Simulation summary

* Fe2Pd3Pt (space group Cmmm): DFT-r2SCAN shear modulus 69.9 GPa, Young's modulus 187 GPa, Poisson ratio 0.34, density 12.2 g/cm³, hydrostatic bulk modulus 193 GPa, universal anisotropy index 0.70
* Y4AsPSe2 (space group P2/m): DFT-r2SCAN shear modulus 54.4 GPa, Young's modulus 134 GPa, Poisson ratio 0.23, density 5.38 g/cm³, hydrostatic bulk modulus 83.1 GPa, universal anisotropy index 0.72